First-principles data

When a nanosheet of GaAl5Te2Se4 is calculated with PBEsol, the mean NN distance is 2.497 Å, the out-of-plane distance between the outermost atoms is 5.108 Å, the lattice constant a is 3.847 Å, the b is 19.90 Å and the avg. distance from Al to its 4 NNs is 2.539 Å.

When a sheet of BiSbS3 is calculated with r²SCAN, the valence band maximum below the vacuum level is 6.1 eV.

When a slab cut parallel to the (010) plane of ordered W0.5Mo0.5Si2 (film thickness ca. 8 Å, Miller indices {001} in the underlying tetragonal lattice, Ge substitution at the outermost Si positions) is calculated with revPBE+SOC, the electron work function is 4.3 eV.

We ran PBEsol on SnNa4O3 (space group #9) and found that its calculated electronic band gap is 1.8 eV.

We ran PBE on ordered Cd0.5Hg0.5S (11-20) (space group #156) (slab thickness = 6.3 Å) and found that its EA is 4.3 eV.

When Pb3S2Se (110) (space group #139) (slab thickness = 12.2 Å) is calculated with PET-OMAD-S (machine-learned potential), the surface energy σ is 0.2 J/m².

We ran r²SCAN on wolframite-type TaScO4 (space group #13) and found that its E_f is -3.5 eV atom⁻¹.

When the (11-20) surface of YTeCl (space group P63mc) (4.2 Å film) is calculated with HSE06@PBE, the calculated electronic band gap is 2.9 eV.

We ran PBE+D3(BJ) on ordered InSe0.5S0.5 (space group #160) and found that its lattice constant a is 3.949 Å, its c-axis length is 24.43 Å, its ρ is 5.144 g/cm3, its mean NN distance is 2.592 Å and its average layer-to-layer distance is 8.145 Å.

When the (11-20) surface of Ta2CAl (space group R-3m) (7.7 Å film) is calculated with PBE, the average DOS within approximately ±0.2 eV of the Fermi level is 0.584 states/eV per atom.

When TiSi (100) (space group #65) (slab thickness = 9.1 Å) is calculated with PBE, the calculated electronic band gap is 0.0 eV. As measured, bulk TiSi (Pnma) has a band gap of 0 eV (metallic, no gap).

When neutral C at an interstitial site (C(i)) in Ta2BP (space group #166) (relative to the pure elements, supercell of 28 atoms) is calculated with r2SCAN+D3(BJ) (remark: doubtful: it includes the strain energy of another functional's geometry), the formation energy E_f is 2.8 eV.